First-principles data

Compound & Space group & Case & Method & Remark & Result & expt. \\
\hline
NiAs-type titanium arsenide & P6₃/mmc, No. 194 & - & r2SCAN+rVV10 & - & average DOS within approximately ±0.2 eV of the Fermi level 0.750 states/eV per atom; average electron speed at the Fermi level 3.186 10⁵ m/s & - \\
ZrFe4Pd & F-43m & - & PBEsol+SOC & - & average DOS within approximately ±0.2 eV of the Fermi level 1.012 states/eV per atom; largest single-site spin moment (m_max) 2.180 μB; highest atom-resolved orbital moment mL in absolute value 0.055 μB & - \\
CaZn₂GaAl & Imm2, No. 44 & - & PBEsol & - & average DOS within approximately ±0.2 eV of the Fermi level 0.364 states/eV per atom; orientationally averaged unscreened plasma frequency 6.004 eV; directionally averaged resistivity–mean free path product 11.75 10⁻¹⁶ Ω m² & - \\
Y2TeSe3 & P-4m2 & - & MS1 & - & average DOS within approximately ±0.2 eV of the Fermi level 0.157 states/eV per atom & - \\
Cd4Co & I4/m & +2.25% biaxial strain in the (001) plane, other dimensions held & HSEsol & - & average DOS within approximately ±0.2 eV of the Fermi level 0.260 states/eV per atom; strain energy 7.575 meV atom⁻¹; mean biaxial stress (tension positive) 2.672 GPa & - \\
Ga₃In₂Bi₅ & I4̄m2, No. 119 & +0.8% isotropic strain within the (100) plane & LDA & - & average DOS within approximately ±0.2 eV of the Fermi level 0.103 states/eV per atom; strain energy 1.013 meV atom⁻¹; mean biaxial stress (tension positive) 0.588 GPa & - \\
Sc₂CH₂ & P3̄m1, No. 164 & - & r2SCAN+rVV10 & - & average DOS within approximately ±0.2 eV of the Fermi level 0.115 states/eV per atom & - \\
SrAg₂GeSi & I4mm, No. 107 & - & HSE06 & - & average DOS within approximately ±0.2 eV of the Fermi level 0.264 states/eV per atom & - \\
BaZnIn3 & I4mm & - & HSE06 & - & average DOS within approximately ±0.2 eV of the Fermi level 0.287 states/eV per atom & - \\
MoNiAl2 & Fm-3m & +3% biaxial strain in the (001) plane, other dimensions held & LDA & - & average DOS within approximately ±0.2 eV of the Fermi level 0.930 states/eV per atom; average electron speed at the Fermi level 3.545 10⁵ m/s; mean biaxial stress (tension positive) 10.30 GPa & - \\
Ge₃STe₅ & P3m1, No. 156 & using the Zr₃STe₅ cell parameters & LDA & - & average DOS within approximately ±0.2 eV of the Fermi level 0.612 states/eV per atom & - \\
LaCaSi₄ & P3̄m1, No. 164 & using the SrCaSi₄ cell parameters & WC & - & average DOS within approximately ±0.2 eV of the Fermi level 0.363 states/eV per atom & - \\
ZnSn5 & Cmmm & - & r²SCAN & doubtful: it relaxed to a cell whose proportions differ from the given one's by over 8% & average DOS within approximately ±0.2 eV of the Fermi level 0.473 states/eV per atom & - \\
Pt₃In₂S₂ & R3̄m, No. 166 & using the Rh₃In₂S₂ cell parameters & r²SCAN & - & average DOS within approximately ±0.2 eV of the Fermi level 0.423 states/eV per atom & - \\
TiReS₃Se & P3m1, No. 156 & - & PBEsol & - & average DOS within approximately ±0.2 eV of the Fermi level 0.696 states/eV per atom; spin polarization ratio near the Fermi energy 30.05 %; largest single-site spin moment (m_max) 0.322 μB & - \\
Cu₄Ni & C2/m, No. 12 & using the Cu₄Al cell parameters & LDA & - & average DOS within approximately ±0.2 eV of the Fermi level 0.430 states/eV per atom & - \\
fcc platinum & - & +2.25% biaxial (111) strain at constant perpendicular cell length & LDA (VWN) & - & average DOS within approximately ±0.2 eV of the Fermi level 1.932 states/eV per atom; average electron speed at the Fermi level 3.981 10⁵ m/s; orientationally averaged unscreened plasma frequency 8.402 eV; intraband plasma frequency ωp (E ∥ ab) 8.271 eV; c-axis unscreened plasma energy 8.657 eV; directionally averaged resistivity–mean free path product 3.654 10⁻¹⁶ Ω m² & unstrained Pt (Fm-3m): plasma energy 6.6 eV (300 K, infrared Drude fit), plasma energy 5.1 eV; unstrained Pt (fcc, Fm-3m): plasma energy 5.15 eV (optical) \\
NbMo₄ & R3̄m, No. 166 & using the VMo₄ cell parameters & HSE06 & - & average DOS within approximately ±0.2 eV of the Fermi level 0.362 states/eV per atom & - \\
Cd4Zn2Al & I4/mmm & on the lattice of Au4Zn2Al & vdW-DF-cx & doubtful: it relaxed to a cell whose proportions differ from the given one's by over 8% & average DOS within approximately ±0.2 eV of the Fermi level 0.308 states/eV per atom & - \\
Ge₂Si₂C & R3m, No. 160 & +2.4% isotropic strain within the (0001) plane & PBEsol & - & average DOS within approximately ±0.2 eV of the Fermi level 0.135 states/eV per atom; strain energy 9.871 meV atom⁻¹; mean biaxial stress (tension positive) 4.004 GPa & - \\
nickel monosilicide (NiSi) & Pmmn, No. 59 & strained +3.38% in shear between [001] and [010] & PBEsol & - & average DOS within approximately ±0.2 eV of the Fermi level 0.279 states/eV per atom; average electron speed at the Fermi level 5.759 10⁵ m/s; strain energy 5.319 meV atom⁻¹; stress in shear 4.452 GPa & - \\
TiMoAgAl & Pmmm, No. 47 & - & HSE06 & - & average DOS within approximately ±0.2 eV of the Fermi level 0.345 states/eV per atom; average electron speed at the Fermi level 3.883 10⁵ m/s & - \\
NaCl-type tungsten mononitride & - & - & r²SCAN & - & average DOS within approximately ±0.2 eV of the Fermi level 0.652 states/eV per atom; average electron speed at the Fermi level 8.201 10⁵ m/s; relative energy E_rel vs. the WC-type polymorph 468.7 meV atom⁻¹ & - \\
yttrium disilicide (YSi₂) & I4/mmm, No. 139 & - & OFR2 & - & average DOS within approximately ±0.2 eV of the Fermi level 0.346 states/eV per atom; average electron speed at the Fermi level 7.835 10⁵ m/s & - \\